Computed values

Crystal & Symmetry & System & Functional & Result \\
\hline
cubic Mo$_{15}$Ta & Pm$\bar{3}$m, #221 & neutral H interstitial, 32-atom cell, Ta-rich & DFT (r2SCAN) & defect formation enthalpy ΔH$_f$ 0.55 eV \\
Mg3HgTe4 & P-43m & - & DFT (PBEsol) & mean atomic volume 33.7 Å3/atom \\
monoclinic Fe$_5$Ni$_6$Si & C2/m, #12 & neutral Ni monovacancy (next to 6 Fe, 4 Ni and 2 Si), 24-atom cell & DFT (PBEsol) & average outward relaxation of the first-neighbor shell around the defect -0.021 Å; maximum host-atom displacement 0.035 Å \\
rhombohedral Cu$_2$Sn$_3$ & R$\bar{3}$c, #167 & (0001) slab, 7.9 Å film & DFT (LDA) & work function 4.37 eV \\